Simulation summary

Compound  Space group  System  Theory  Remark  Result
C₂₂H₁₂S₄  P1̄, triclinic  1 GPa  r²SCAN+D3(BJ)  doubtful: two programs disagree under rVV10  orientationally averaged effective hole mass (harmonic average) 3.513 m_e
CSe2  P42/mnm  +0.75% shear strain between [110] and [001]  r²SCAN+D3(BJ)  doubtful  orientationally averaged effective hole mass (harmonic average) 1.185 m_e
Hf₄Y₃LaO₁₄  R3̄m, rhombohedral  -1% equibiaxial strain in (0001)  r²SCAN  doubtful  orientationally averaged effective hole mass (harmonic average) 0.779 m_e
Mg₂SrF₆  C2/m, monoclinic  -  r²SCAN  doubtful  orientationally averaged effective hole mass (harmonic average) 4.503 m_e
C₈Br₈O₂Te₂  P1̄, triclinic  -  TM  doubtful  orientationally averaged effective hole mass (harmonic average) 4.477 m_e
SbGa₃Se₆  P2₁/m, monoclinic  in the unit cell of SbAs₃Se₆  rev-vdW-DF2  -  orientationally averaged effective hole mass (harmonic average) 0.730 m_e
C₄Br₄S₃  P1̄, triclinic  -  GLLB-SC  doubtful  orientationally averaged effective hole mass (harmonic average) 3.805 m_e
Zn₂Cd₂SSe₃  P3m1, trigonal  -  vdW-DF-C09  -  orientationally averaged effective hole mass (harmonic average) 0.291 m_e
Sb₂O₃  P2₁/m, monoclinic  -  r²SCAN+D3(BJ)  doubtful  orientationally averaged effective hole mass (harmonic average) 1.185 m_e
Ag₄Y₄Se₃STe₄  Pm, monoclinic  under +3.6% shear between [001] and [010]  r²SCAN+D3(BJ)-ATM  -  orientationally averaged effective hole mass (harmonic average) 0.650 m_e; strain energy per atom 2.291 meV atom⁻¹; shear stress component 0.747 GPa
BiSF  P6₃mc, hexagonal  in the unit cell of BiSeF  TASK  -  orientationally averaged effective hole mass (harmonic average) 0.917 m_e
Li₄BaP₂  R3̄m, rhombohedral  -  r²SCAN+rVV10  -  orientationally averaged effective hole mass (harmonic average) 0.521 m_e
C7H4BrNSe  P21  -  r²SCAN+D3(BJ)  doubtful  orientationally averaged effective hole mass (harmonic average) 3.747 m_e
Mg₂Cd₃Te₅  R3m, rhombohedral  (0001) in-plane biaxial strain of +2.4%, no out-of-plane cell relaxation  GGA-PBEsol  -  orientationally averaged effective hole mass (harmonic average) 0.237 m_e; strain energy per atom 10.03 meV atom⁻¹; average in-plane stress (σxx + σyy)/2 (tensile > 0) 1.984 GPa
ZnCd₂SSe₂  Cmc2₁, orthorhombic  +2.4% axial strain along [100] at fixed cross-section  GGA-PBEsol  -  orientationally averaged effective hole mass (harmonic average) 0.247 m_e; strain energy per atom 3.336 meV atom⁻¹; uniaxial stress σ (positive in tension) 2.021 GPa
Ruddlesden–Popper Sr3Ti2O7  I4/mmm  -4.5% biaxial strain in the (110) plane, other dimensions held  r²SCAN  -  orientationally averaged effective hole mass (harmonic average) 1.356 m_e; strain energy per atom 71.83 meV atom⁻¹; average in-plane stress (σxx + σyy)/2 (tensile > 0) -21.62 GPa
Cd₂Mg₂CsAs₃  Pmmm, orthorhombic  -  rSCAN  -  orientationally averaged effective hole mass (harmonic average) 0.333 m_e
GaO  Imm2, orthorhombic  -  r²SCAN-L  -  orientationally averaged effective hole mass (harmonic average) 0.548 m_e
Zn₂CdMgSe₂S₂  Cm, monoclinic  -  GGA-PBEsol  -  orientationally averaged effective hole mass (harmonic average) 0.428 m_e; VRH shear modulus G 21.19 GPa; VRH-averaged elastic modulus E 56.91 GPa; isotropic Poisson ratio (VRH) 0.343; longitudinal sound velocity vl (polycrystalline) 4.476 km s⁻¹
ScBiCa₂S₅  Cmc2₁, orthorhombic  6 GPa  r²SCAN  -  orientationally averaged effective hole mass (harmonic average) 0.663 m_e
TiSr₄GeO₈  Cmmm, orthorhombic  -  GGA-PBEsol  doubtful  orientationally averaged effective hole mass (harmonic average) 1.385 m_e
KHgN3O6  R3  -  BEEF-vdW  doubtful  orientationally averaged effective hole mass (harmonic average) 1.587 m_e
SnPbBaO₄  Cmc2₁, orthorhombic  -  GGA-PBEsol  doubtful  orientationally averaged effective hole mass (harmonic average) 1.415 m_e
SnHgAg₂SSe₃  Cm, monoclinic  -  LMBJ  -  orientationally averaged effective hole mass (harmonic average) 0.260 m_e
monoclinic AgCNS  -  under +4.5% shear between [100] and [010]  r²SCAN  -  orientationally averaged effective hole mass (harmonic average) 1.380 m_e; strain energy per atom 1.687 meV atom⁻¹; shear stress component 0.676 GPa
Ga₂Sr₃As₄  C2/c, monoclinic  (100) in-plane biaxial strain of +1.6%, no out-of-plane cell relaxation  r²SCAN  -  orientationally averaged effective hole mass (harmonic average) 0.264 m_e; strain energy per atom 4.559 meV atom⁻¹; average in-plane stress (σxx + σyy)/2 (tensile > 0) 1.728 GPa
GaInMgTe₄  I4̄, tetragonal  -  LDA  -  orientationally averaged effective hole mass (harmonic average) 0.221 m_e
BiSr₂AsO₂Te₃  Cm, monoclinic  in the unit cell of Sr₂BiSbO₂Te₃  r²SCAN  -  orientationally averaged effective hole mass (harmonic average) 0.261 m_e
Ta₂Li₂Se₃S  P3m1, trigonal  -  MS-B86bl  -  orientationally averaged effective hole mass (harmonic average) 0.694 m_e
InScZnO4  R3m  -2% biaxial strain in the (0001) plane  optB86b-vdW  -  orientationally averaged effective hole mass (harmonic average) 1.618 m_e
C₆H₂B₂Cl₂Se₄  P1̄, triclinic  2 GPa  rVV10  doubtful  orientationally averaged effective hole mass (harmonic average) 1.740 m_e
BiNa₂K  Pmmn, orthorhombic  -  r²SCAN  doubtful  orientationally averaged effective hole mass (harmonic average) 0.154 m_e